Calculated properties

According to rev-vdW-DF2, the reaction 1/2 [NiCl2]2(g) + 1/3 SiH3CH3(g) → Ni(s) + 1/3 SiCl3CH3(g) + HCl(g) (remark: this method missed its lab check, putting depositions too far uphill) has a ΔEel for the reaction of -1.76 eV, a Gibbs free energy of reaction at 200 °C and 1 bar partial pressure of each gas of -1.87 eV, a Gibbs free energy of reaction at 300 °C and 1 bar partial pressure of each gas of -1.89 eV and a Gibbs free energy of reaction at 400 °C and 1 bar partial pressure of each gas of -1.91 eV.

At the RPBE//rev-vdW-DF2 level, the reaction Ru(acac)3(g) + [Al(N(CH3)2)3]2(g) → Ru(s) + 2 Al(N(CH3)2)2(acac)(g) + Hacac(g) + 2 CH3NCH2(g) + 1/2 H2(g) (Hacac: acetylacetone (enol), acac: acetylacetonate) (remark: this method missed its lab check, putting depositions too far uphill) shows a ΔEel for the reaction of -1.54 eV, a Gibbs free energy of reaction at 200 °C and 1 bar partial pressure of each gas of -4.89 eV, a Gibbs free energy of reaction at 300 °C and 1 bar partial pressure of each gas of -5.51 eV and a Gibbs free energy of reaction at 400 °C and 1 bar partial pressure of each gas of -6.12 eV.